At the PBE0-D3(BJ) level, gaseous [Zn(SiMe3)2]2 shows a Zn-Si bond distance, center to ligand of 2.400 Å, an IAO atomic charge at the Zn center of 0.90 e, a Bader charge of the central Zn atom of 0.18 e and a distance between the two central atoms of 2.559 Å.